{"formula": "Gd2FeCo2", "sg": "Immm", "xc": "r2SCAN", "spectral width of the hyperbolic regime [eV]": 0.00, "average imaginary part of the interband relative permittivity (800–2500 nm)": 36}
{"formula": "orthorhombic Mg14AlSn", "sg": "Amm2", "xc": "r2SCAN", "spectral width of the hyperbolic regime [eV]": 0.00, "average imaginary part of the interband relative permittivity (800–2500 nm)": 86}
{"formula": "tetragonal Ba5AgIn4", "sg": "P4/mmm", "xc": "r2SCAN", "spectral width of the hyperbolic regime [eV]": 0.00, "average imaginary part of the interband relative permittivity (800–2500 nm)": 27}
{"formula": "monoclinic La2AgZn2", "sg": "C2/m", "xc": "r2SCAN", "spectral width of the hyperbolic regime [eV]": 0.00, "average imaginary part of the interband relative permittivity (800–2500 nm)": 49}
{"formula": "tetragonal Y2PtIn8", "sg": "P4/mmm", "xc": "r2SCAN", "spectral width of the hyperbolic regime [eV]": 0.00, "average imaginary part of the interband relative permittivity (800–2500 nm)": 42}
{"formula": "tetragonal LaHfCu", "sg": "P4/nmm", "xc": "r2SCAN", "spectral width of the hyperbolic regime [eV]": 0.00, "average imaginary part of the interband relative permittivity (800–2500 nm)": 37}
{"formula": "orthorhombic CoNi5", "sg": "Cmmm", "xc": "r2SCAN", "spectral width of the hyperbolic regime [eV]": 0.00, "average imaginary part of the interband relative permittivity (800–2500 nm)": 37}
{"formula": "orthorhombic Fe5Co", "sg": "Cmmm", "xc": "r2SCAN", "spectral width of the hyperbolic regime [eV]": 0.00, "average imaginary part of the interband relative permittivity (800–2500 nm)": 20}